r2SCAN gives an In atom (neighbours O at 2.14, 2.14, 2.15, 2.19, 2.23 and 2.48 Å; nearest metal Ga at 3.09 Å; 3.83 Å from the defect) at an O vacancy holding one H (charge 0; as H on metal; the missing O was bonded to 2 Ga and 1 Zn; nearest metals Zn at 1.7 Å, Ga at 1.7 Å, Ga at 2.7 Å, Ga at 3.6 Å and In at 3.8 Å) in amorphous InGaZnO4 of low density (4.75 g/cm³) (remark: a learned potential made the glass; it may ionize in a larger cell; this form is never the stable one in HSE06) a net s spin on the atom (in its PAW sphere) of 0.006 electrons, a net p spin on the atom (in its PAW sphere) of 0.002 electrons and a net d spin on the atom (in its PAW sphere) of 0.001 electrons.
r2SCAN gives an O atom (neighbours Ga at 1.85 Å (which has 3 O), Zn at 1.97 Å (4 O), Zn at 2.03 Å (4 O), Zn at 2.04 Å (4 O); 2.83 Å from the defect) at an O vacancy (charge +1; the missing O was bonded to 1 Ga and 2 Zn; nearest metals Ga at 1.7 Å, Zn at 1.9 Å, Zn at 2.0 Å, Ga at 3.1 Å and Zn at 3.2 Å) in amorphous Ga-Zn-O with Ga:Zn = 1:5 (remark: a learned potential made the glass; this form is never the stable one in HSE06) a net s spin on the atom (in its PAW sphere) of 0.004 electrons and a net p spin on the atom (in its PAW sphere) of 0.048 electrons.
HSE06 on r2SCAN geometries predicts that an O atom (neighbours Ga at 1.77 Å (which has 4 O), Ga at 1.85 Å (4 O); 2.72 Å from the defect) at an O vacancy holding one H (charge 0; as H on metal; the missing O was bonded to 3 Ga; nearest metals Ga at 1.7 Å, Ga at 2.2 Å, Ga at 2.3 Å, Zn at 3.2 Å and Ga at 3.5 Å) in amorphous Ga-Zn-O with Ga:Zn = 5:1 (remark: a learned potential made the glass; this form is never the stable one in HSE06) has a net s spin on the atom (in its PAW sphere) of 0.003 electrons and a net p spin on the atom (in its PAW sphere) of 0.039 electrons.
HSE06 on r2SCAN geometries predicts that an H atom (neighbours Ga at 2.13 Å (which has 4 O), Ga at 2.17 Å (4 O); nearest O at 1.93 and 2.25 Å) with the most spin in its sphere at interstitial H (charge 0; as H on metal; nearest metals Ga at 2.1 Å, Ga at 2.2 Å, Ga at 2.9 Å, Ga at 2.9 Å and In at 3.1 Å) in amorphous In-Ga-O with In:Ga = 1:5 (remark: a learned potential made the glass; the structure isn't a minimum in HSE06; this form is never the stable one in HSE06) has a net s spin on the atom (in its PAW sphere) of 0.292 electrons.
LAK on r2SCAN geometries gives a Ga atom (neighbours O at 1.85, 1.85, 1.86 and 1.89 Å; nearest metal Ga at 3.02 Å; 4.64 Å from the defect) at an O vacancy holding one H (charge 0; as H on metal; the missing O was bonded to 3 Ga; nearest metals Ga at 1.8 Å, Ga at 2.0 Å, Ga at 2.1 Å, Ga at 3.2 Å and Ga at 3.4 Å) in glassy Ga2O3 (remark: a learned potential made the glass; this form is never the stable one in HSE06) a net s spin on the atom (in its PAW sphere) of 0.002 electrons, a net p spin on the atom (in its PAW sphere) of 0.003 electrons and a net d spin on the atom (in its PAW sphere) of 0.001 electrons.
HSE06 on r2SCAN geometries predicts that a Ga atom (neighbours O at 1.79, 1.82 and 1.83 Å; nearest metal Ga at 2.87 Å; 2.15 Å from the defect) at an O vacancy holding one H (charge 0; as H on metal; the missing O was bonded to 2 Ga and 1 Zn; nearest metals Zn at 1.6 Å, Ga at 1.9 Å, Ga at 2.2 Å, Zn at 3.3 Å and Zn at 3.6 Å) in amorphous Ga-Zn-O with Ga:Zn = 2:1 (remark: a learned potential made the glass; this form is never the stable one in HSE06) has a net s spin on the atom (in its PAW sphere) of 0.021 electrons, a net p spin on the atom (in its PAW sphere) of 0.062 electrons and a net d spin on the atom (in its PAW sphere) of 0.020 electrons.
r2SCAN predicts that an O atom (neighbours Zn at 2.12 Å (which has 5 O), In at 2.13 Å (4 O), In at 2.15 Å (4 O); 2.11 Å from the defect) at an O vacancy (charge +1; the missing O was bonded to 2 In and 2 Zn; nearest metals Zn at 2.0 Å, In at 2.0 Å, In at 2.1 Å, Zn at 2.2 Å and Zn at 3.1 Å) in In-Ga-Zn oxide (amorphous, 5:1:6 metal atomic ratio) (remark: a learned potential made the glass; it may ionize in a larger cell; this form is never the stable one in HSE06) has a net s spin on the atom (in its PAW sphere) of 0.006 electrons and a net p spin on the atom (in its PAW sphere) of 0.066 electrons.
LAK on r2SCAN geometries gives a Zn atom (neighbours O at 1.93, 2.05 and 2.08 Å; nearest metal Zn at 2.82 Å; 2.65 Å from the defect) with the most spin in its sphere at an O vacancy holding one H (charge 0; as H on metal; the missing O was bonded to 2 Ga and 1 Zn; nearest metals Ga at 1.8 Å, Ga at 1.9 Å, Zn at 2.6 Å, Ga at 3.5 Å and Zn at 3.6 Å) in amorphous In-Ga-Zn oxide (In:Ga:Zn = 1:3:2) (remark: a learned potential made the glass; this form is never the stable one in HSE06) a net s spin on the atom (in its PAW sphere) of 0.099 electrons, a net p spin on the atom (in its PAW sphere) of 0.065 electrons and a net d spin on the atom (in its PAW sphere) of -0.005 electrons.
HSE06 on r2SCAN geometries predicts that an O atom (neighbours In at 2.16 Å (which has 5 O), In at 2.17 Å (4 O), In at 2.31 Å (6 O), In at 2.48 Å (6 O); 2.54 Å from the defect) at an O vacancy (charge +1; the missing O was bonded to 3 In; nearest metals In at 2.0 Å, In at 2.0 Å, In at 2.4 Å, Ga at 3.2 Å and In at 3.5 Å) in amorphous In-Ga-O with In:Ga = 1:1 (remark: a learned potential made the glass; this form is never the stable one in HSE06) has a net s spin on the atom (in its PAW sphere) of 0.009 electrons and a net p spin on the atom (in its PAW sphere) of 0.047 electrons.
LAK on r2SCAN geometries gives a Zn atom (neighbours O at 1.94 and 2.05 Å; H at 1.63 Å; nearest metal Ga at 2.54 Å; 1.63 Å from the defect) at an O vacancy holding one H (charge 0; as H on metal; the missing O was bonded to 1 Ga and 3 Zn; nearest metals Zn at 1.7 Å, Zn at 2.0 Å, Ga at 2.2 Å, Zn at 2.7 Å and Ga at 3.3 Å) in amorphous Ga-Zn-O with Ga:Zn = 1:1 (remark: a learned potential made the glass; this form is never the stable one in HSE06) a net s spin on the atom (in its PAW sphere) of 0.036 electrons, a net p spin on the atom (in its PAW sphere) of 0.065 electrons and a net d spin on the atom (in its PAW sphere) of 0.011 electrons.
HSE06 on r2SCAN geometries predicts that a Zn atom (neighbours O at 1.88, 1.92, 2.00 and 2.00 Å; nearest metal Ga at 2.81 Å; 4.59 Å from the defect) at an O vacancy (charge +1; the missing O was bonded to 2 Ga and 1 Zn; nearest metals Ga at 1.6 Å, Ga at 1.8 Å, Zn at 2.5 Å, Ga at 3.4 Å and Zn at 3.5 Å) in amorphous In-Ga-Zn oxide (In:Ga:Zn = 1:3:6) (remark: a learned potential made the glass; this form is never the stable one in HSE06) has a net s spin on the atom (in its PAW sphere) of 0.001 electrons, a net p spin on the atom (in its PAW sphere) of 0.002 electrons and a net d spin on the atom (in its PAW sphere) of 0.002 electrons.
HSE06 on r2SCAN geometries predicts that an H atom (neighbours Zn at 1.75 Å (which has 4 O), Ga at 2.19 Å (4 O); nearest O at 2.02 and 2.40 Å) at interstitial H (charge 0; as H on metal; nearest metals Zn at 1.8 Å, Ga at 2.2 Å, In at 2.5 Å, Ga at 3.2 Å and Ga at 3.4 Å) in In-Ga-Zn oxide (amorphous, 2:3:1 metal atomic ratio) (remark: a learned potential made the glass; the structure isn't a minimum in HSE06; this form is never the stable one in HSE06) has a net s spin on the atom (in its PAW sphere) of 0.207 electrons.
HSE06 on r2SCAN geometries gives an O atom (neighbours Ga at 1.87 Å (which has 4 O), Zn at 2.01 Å (4 O), Ga at 2.26 Å (5 O), In at 2.36 Å (5 O); H at 2.28 Å; 2.28 Å from the defect) at interstitial H (charge 0; as H on metal; nearest metals Zn at 1.7 Å, Zn at 1.8 Å, Ga at 2.9 Å, Ga at 3.0 Å and In at 3.1 Å) in In-Ga-Zn oxide (amorphous, 1:4:1 metal atomic ratio) (remark: a learned potential made the glass; the structure isn't a minimum in HSE06; this form is never the stable one in HSE06) a net s spin on the atom (in its PAW sphere) of 0.007 electrons and a net p spin on the atom (in its PAW sphere) of 0.140 electrons.
LAK on r2SCAN geometries gives a Zn atom (neighbours O at 1.95, 1.95, 1.97 and 2.02 Å; nearest metal Zn at 2.77 Å; 4.14 Å from the defect) at an O vacancy (charge +1; the missing O was bonded to 1 Ga and 2 Zn; nearest metals Ga at 1.7 Å, Zn at 1.9 Å, Zn at 2.3 Å, Ga at 3.0 Å and Ga at 3.5 Å) in amorphous Ga-Zn-O with Ga:Zn = 1:2 (remark: a learned potential made the glass; this form is never the stable one in HSE06) a net s spin on the atom (in its PAW sphere) of 0.001 electrons, a net p spin on the atom (in its PAW sphere) of 0.000 electrons and a net d spin on the atom (in its PAW sphere) of 0.002 electrons.
r2SCAN predicts that a Zn atom (neighbours O at 1.90, 2.01, 2.02 and 2.05 Å; nearest metal In at 2.97 Å; 4.91 Å from the defect) at an O vacancy (charge +1; the missing O was bonded to 1 In and 3 Zn; nearest metals In at 1.7 Å, Zn at 2.2 Å, Zn at 2.4 Å, Zn at 2.9 Å and Zn at 3.3 Å) in amorphous In-Zn-O with In:Zn = 1:1 (remark: a learned potential made the glass; it may ionize in a larger cell; this form is never the stable one in HSE06) has a net s spin on the atom (in its PAW sphere) of 0.002 electrons, a net p spin on the atom (in its PAW sphere) of 0.002 electrons and a net d spin on the atom (in its PAW sphere) of 0.002 electrons.
HSE06 on r2SCAN geometries gives an In atom (neighbours O at 2.06, 2.12, 2.14 and 2.37 Å; nearest metal Zn at 2.80 Å; 1.93 Å from the defect) with the most spin in its sphere at an O vacancy holding one H (charge 0; as H on metal; the missing O was bonded to 2 Ga and 1 Zn; nearest metals In at 1.9 Å, Zn at 2.2 Å, Ga at 2.7 Å, In at 3.0 Å and Ga at 3.1 Å) in In-Ga-Zn oxide (amorphous, 1:1:2 metal atomic ratio) (remark: a learned potential made the glass; it may ionize in a larger cell; this form is never the stable one in HSE06) a net s spin on the atom (in its PAW sphere) of 0.153 electrons, a net p spin on the atom (in its PAW sphere) of 0.076 electrons and a net d spin on the atom (in its PAW sphere) of 0.010 electrons.
LAK on r2SCAN geometries predicts that an O atom (neighbours Zn at 1.98 Å (which has 4 O), In at 2.11 Å (6 O), In at 2.13 Å (4 O), Zn at 2.26 Å (5 O); 2.56 Å from the defect) at an O vacancy (charge +1; the missing O was bonded to 4 In; nearest metals In at 1.9 Å, In at 2.0 Å, In at 2.5 Å, Zn at 2.9 Å and In at 3.0 Å) in amorphous In-Zn-O with In:Zn = 1:2 (remark: a learned potential made the glass; it may ionize in a larger cell; this form is never the stable one in HSE06) has a net s spin on the atom (in its PAW sphere) of 0.008 electrons and a net p spin on the atom (in its PAW sphere) of 0.062 electrons.
r2SCAN gives an In atom (neighbours O at 2.11, 2.14 and 2.19 Å; H at 1.91 Å; nearest metal Zn at 3.06 Å; 1.91 Å from the defect) with the most spin in its sphere at an O vacancy holding one H (charge 0; as H on metal; the missing O was bonded to 3 In; nearest metals In at 2.0 Å, In at 2.0 Å, In at 2.7 Å, In at 3.4 Å and In at 3.5 Å) in amorphous In-Zn-O with In:Zn = 2:1 (remark: a learned potential made the glass; it may ionize in a larger cell; this form is never the stable one in HSE06) a net s spin on the atom (in its PAW sphere) of 0.080 electrons, a net p spin on the atom (in its PAW sphere) of 0.087 electrons and a net d spin on the atom (in its PAW sphere) of 0.002 electrons.
LAK on r2SCAN geometries predicts that an In atom (neighbours O at 2.06, 2.09, 2.29 and 2.30 Å; H at 1.79 Å; nearest metal Zn at 3.14 Å; 1.79 Å from the defect) at an O vacancy holding one H (charge 0; as H on metal; the missing O was bonded to 4 In; nearest metals In at 2.1 Å, In at 2.1 Å, In at 2.6 Å, In at 2.6 Å and In at 2.9 Å) in amorphous In-Ga-Zn oxide (In:Ga:Zn = 3:1:1) (remark: a learned potential made the glass; it may ionize in a larger cell; this form is never the stable one in HSE06) has a net s spin on the atom (in its PAW sphere) of 0.016 electrons, a net p spin on the atom (in its PAW sphere) of 0.016 electrons and a net d spin on the atom (in its PAW sphere) of 0.002 electrons.